HSE06 run on NaGeP in R3m, no. 160 finished: theoretical E_g^dir = 2.14 eV
HSE06 run on zinc hexafluorostannate (ZnSnF₆) in R3̄, no. 148 finished: theoretical E_g^dir = 6.36 eV
HSE06 run on KLi5Sb2 in R-3m finished: theoretical E_g^dir = 1.58 eV
HSE06 run on LiSc(CN₂)₂ in C2/m, no. 12 finished: theoretical E_g^dir = 4.12 eV
r²SCAN run on sodium nitrate (NaNO₃) in Cc, no. 9 finished: theoretical E_g^dir = 3.98 eV
HSE06 run on Hg₃Sb₂OF₆ in C2, no. 5 finished: theoretical E_g^dir = 3.08 eV
r²SCAN run on OsP₃ in P2₁/c, no. 14 finished: theoretical E_g^dir = 0.70 eV
HSE06 run on KCuS₂ in Cmcm, no. 63 finished: theoretical E_g^dir = 1.88 eV